First-principles data

HISS + transition-state theory with r2SCAN prefactors run on H_O in a-InSiO (In:Si = 5:1), average over sites (remark: a learned potential made the glass; not checked against measurements; in r2SCAN it would probably ionise first at some sites) finished: lg(k/s⁻¹) for the lowest-barrier H jump from metal to metal at 100 °C in charge state +1 = -6.2, lg(k/s⁻¹) for the lowest-barrier H jump from metal to metal at 250 °C in charge state +1 = -0.6, lg(k/s⁻¹) for the lowest-barrier H jump from metal to metal at 400 °C in charge state +1 = 2.5
HISS + transition-state theory with r2SCAN prefactors run on hydrogen interstitial (H_i) in a-InGaZnO4 quenched at a rate of 3 K/ps, average over sites (remark: a learned potential made the glass; not checked against measurements; leaves out hops that are too fast for the theory, which lowers the mean) finished: log10 of the proton hop rate (s⁻¹) to another O, lowest-barrier hop, charge state +1, 400 °C = 7.9